Computed values

crystal & space group & case & theory & remark & result \\
\hline
SnO$_{2}$ in non-crystalline form & - & one N2 molecule, at one cell's bottleneck, in a ring of 6 Sn and 6 O atoms, centred 1.32 Å from the nearest atom of the undisturbed glass, closest contact N to O 2.26 Å & transition-state theory on r2SCAN+rVV10 & not checked against measurements; a learned potential made the glass; bonds of the glass change; for the intact gas, which may also react with the glass; a lower path may be missing; uncertain by an order of magnitude or more; a real film may be far more permeable & log10 of that cell's dilute-gas permeability in mol/(m s Pa) at 25 °C -106.6; log10 of that cell's dilute-gas permeability in mol/(m s Pa) at 200 °C -73.1; log10 of that cell's dilute-gas permeability in mol/(m s Pa) at 400 °C -56.0 \\
β-gallium sesquioxide & C2/m & P dopant on an O site (PO), 3-coordinate O site, mean O–Ga bond length 1.91 Å, spin-only moments 1 μB (charge 0) and 0 μB (charge -1) & r²SCAN & one charge is never the lowest (negative U); such energies were too low in their lab check & E$_{opt}$ (vertical), electron photoionization to the conduction band from charge -1 2.04 eV \\
interstitial H in amorphous In-Sn-Zn oxide (In:Sn:Zn = 1:1:1) & - & charge +1, as a hydroxyl whose O is bonded to Zn at 2.16 Å, Sn at 2.18 Å, In at 2.47 Å, with the next O 2.46 Å from H & r²SCAN & a learned potential made the glass; this method's wavenumbers just missed their lab check & harmonic O–H stretch wavenumber 3726 cm-1; O–H bond distance 0.967 Å; Bader atomic charge of H 0.56 e \\
hydroxylated monoclinic HfO2(001), with 7.6 bridging OH per nm² & - & B atom (in B2H6; bonded to 4 H) of reacted B2H6 (rearranged), coverage 0.95 per nm² & r2SCAN on r2SCAN+rVV10 geometries & other products may be lower & ground-state q$_{Bader}$(B) 1.80 e; Bader charge on core-ionised B, counting the hole's positive charge -0.01 e; screening electrons gained by the adsorbate with the core hole (Bader count, which overstates charge transfer) 0.18 \\